detailed balance with unit sticking on optB88-vdW//rev-vdW-DF2 gives Al(EtCp)(CH3)2 adsorbed on Al-terminated RuAl(100) (remark: the same calculation in rev-vdW-DF2 missed its lab check on binding energies) a log10 of the desorption rate constant in s⁻¹ (200 °C) of 0.3, a log10 of the desorption rate constant in s⁻¹ (300 °C) of 3.7 and a log10 of the desorption rate constant in s⁻¹ (400 °C) of 6.1. detailed balance with unit sticking on r²SCAN+rVV10//rev-vdW-DF2 gives Mo((CH3)3CN)2(N(CH3)2)2 adsorbed on Mo/Si-terminated tetragonal MoSi2(110) (remark: the same calculation in rev-vdW-DF2 missed its lab check on binding energies) a log10 of the desorption rate constant in s⁻¹ (200 °C) of -10.8, a log10 of the desorption rate constant in s⁻¹ (300 °C) of -4.7 and a log10 of the desorption rate constant in s⁻¹ (400 °C) of -0.4. detailed balance with unit sticking on r²SCAN+rVV10//rev-vdW-DF2 predicts that CH3C(CH2)CCH/RuSi(110) (CsCl-type, Ru/Si-terminated) (remark: the same calculation in rev-vdW-DF2 missed its lab check on binding energies) has a log10 of the desorption rate constant in s⁻¹ (200 °C) of -8.2, a log10 of the desorption rate constant in s⁻¹ (300 °C) of -3.3 and a log10 of the desorption rate constant in s⁻¹ (400 °C) of 0.1. detailed balance with unit sticking on rev-vdW-DF2 predicts that Al(CH3)2I adsorbed on Mo(111) (remark: this method missed its lab check on binding energies; some starts fell apart, so it may be short-lived) has a log10 of the desorption rate constant in s⁻¹ (200 °C) of -18.3, a log10 of the desorption rate constant in s⁻¹ (300 °C) of -11.9 and a log10 of the desorption rate constant in s⁻¹ (400 °C) of -7.4. detailed balance with unit sticking on rev-vdW-DF2 gives cyclo-C(CH2CH3)CH2CH2CH2CH2CH adsorbed on Ru(0001) (remark: this method missed its lab check on binding energies) a log10 of the desorption rate constant in s⁻¹ (200 °C) of 1.2, a log10 of the desorption rate constant in s⁻¹ (300 °C) of 4.1 and a log10 of the desorption rate constant in s⁻¹ (400 °C) of 6.2. detailed balance with unit sticking on optB88-vdW//rev-vdW-DF2 predicts that SiClF3 on the Si-terminated (111) surface of C54-phase TiSi2 (remark: the same calculation in rev-vdW-DF2 missed its lab check on binding energies) has a log10 of the desorption rate constant in s⁻¹ (200 °C) of 12.6, a log10 of the desorption rate constant in s⁻¹ (300 °C) of 13.0 and a log10 of the desorption rate constant in s⁻¹ (400 °C) of 13.3. detailed balance with unit sticking on rev-vdW-DF2 gives the C2H6/Rh(211) adsorption system (remark: this method missed its lab check on binding energies) a log10 of the desorption rate constant in s⁻¹ (200 °C) of 10.6, a log10 of the desorption rate constant in s⁻¹ (300 °C) of 11.2 and a log10 of the desorption rate constant in s⁻¹ (400 °C) of 11.6. detailed balance with unit sticking on optB88-vdW//rev-vdW-DF2 predicts that Al(Me-amd)(CH3)2 adsorbed on Co(0001) (Me-amd: N,N'-dimethylacetamidinate) (remark: the same calculation in rev-vdW-DF2 missed its lab check on binding energies) has a log10 of the desorption rate constant in s⁻¹ (200 °C) of 3.0, a log10 of the desorption rate constant in s⁻¹ (300 °C) of 6.1 and a log10 of the desorption rate constant in s⁻¹ (400 °C) of 8.3. detailed balance with unit sticking on r²SCAN+rVV10//rev-vdW-DF2 predicts that the cyclic surface species cyclo[CH(SiH3)CHCHCHCH] on the mixed cobalt/silicon-terminated CoSi2(110) face (remark: the same calculation in rev-vdW-DF2 missed its lab check on binding energies) has a log10 of the desorption rate constant in s⁻¹ (200 °C) of 1.1, a log10 of the desorption rate constant in s⁻¹ (300 °C) of 4.1 and a log10 of the desorption rate constant in s⁻¹ (400 °C) of 6.2. detailed balance with unit sticking on r²SCAN+rVV10//rev-vdW-DF2 gives CH3NCH2(ads) on Al3Ti(110) with Al termination (remark: the same calculation in rev-vdW-DF2 missed its lab check on binding energies) a log10 of the desorption rate constant in s⁻¹ (200 °C) of 3.6, a log10 of the desorption rate constant in s⁻¹ (300 °C) of 6.1 and a log10 of the desorption rate constant in s⁻¹ (400 °C) of 7.8. detailed balance with unit sticking on r²SCAN+rVV10//rev-vdW-DF2 gives AlH3(ads) on Al3Ta(110) with Al termination (remark: the same calculation in rev-vdW-DF2 missed its lab check on binding energies) a log10 of the desorption rate constant in s⁻¹ (200 °C) of -8.4, a log10 of the desorption rate constant in s⁻¹ (300 °C) of -4.0 and a log10 of the desorption rate constant in s⁻¹ (400 °C) of -1.0. detailed balance with unit sticking on RPBE//rev-vdW-DF2 gives AlBr2I* on Al/Sc-terminated Al3Sc(111) (remark: the same calculation in rev-vdW-DF2 missed its lab check on binding energies; some starts fell apart, so it may be short-lived) a log10 of the desorption rate constant in s⁻¹ (200 °C) of 4.8, a log10 of the desorption rate constant in s⁻¹ (300 °C) of 6.9 and a log10 of the desorption rate constant in s⁻¹ (400 °C) of 8.3. detailed balance with unit sticking on optB88-vdW//rev-vdW-DF2 gives CH3NCH2* on Al/Ni-terminated NiAl(110) (remark: the same calculation in rev-vdW-DF2 missed its lab check on binding energies) a log10 of the desorption rate constant in s⁻¹ (200 °C) of 6.0, a log10 of the desorption rate constant in s⁻¹ (300 °C) of 8.1 and a log10 of the desorption rate constant in s⁻¹ (400 °C) of 9.5. detailed balance with unit sticking on rev-vdW-DF2 gives CH3CHCHC(CH3)O adsorbed on Al/Ir-terminated IrAl(110) (remark: this method missed its lab check on binding energies) a log10 of the desorption rate constant in s⁻¹ (200 °C) of -0.3, a log10 of the desorption rate constant in s⁻¹ (300 °C) of 3.2 and a log10 of the desorption rate constant in s⁻¹ (400 °C) of 5.6. detailed balance with unit sticking on rev-vdW-DF2 gives C2H6(ads) on β-Mo2N(001) (Mo/N-term.) (remark: this method missed its lab check on binding energies) a log10 of the desorption rate constant in s⁻¹ (200 °C) of 11.5, a log10 of the desorption rate constant in s⁻¹ (300 °C) of 12.0 and a log10 of the desorption rate constant in s⁻¹ (400 °C) of 12.3. detailed balance with unit sticking on RPBE//rev-vdW-DF2 predicts that HCp adsorbed on the iridium (111) surface (remark: the same calculation in rev-vdW-DF2 missed its lab check on binding energies) has a log10 of the desorption rate constant in s⁻¹ (200 °C) of 8.7, a log10 of the desorption rate constant in s⁻¹ (300 °C) of 10.4 and a log10 of the desorption rate constant in s⁻¹ (400 °C) of 11.6. detailed balance with unit sticking on rev-vdW-DF2 gives SiCl2I2* on Ni/Si-terminated NiSi(111) (remark: this method missed its lab check on binding energies) a log10 of the desorption rate constant in s⁻¹ (200 °C) of 10.7, a log10 of the desorption rate constant in s⁻¹ (300 °C) of 11.7 and a log10 of the desorption rate constant in s⁻¹ (400 °C) of 12.5. detailed balance with unit sticking on r²SCAN+rVV10//rev-vdW-DF2 predicts that the SiF(CH3)3/W(110) adsorption system (remark: the same calculation in rev-vdW-DF2 missed its lab check on binding energies) has a log10 of the desorption rate constant in s⁻¹ (200 °C) of 9.1, a log10 of the desorption rate constant in s⁻¹ (300 °C) of 10.2 and a log10 of the desorption rate constant in s⁻¹ (400 °C) of 10.9.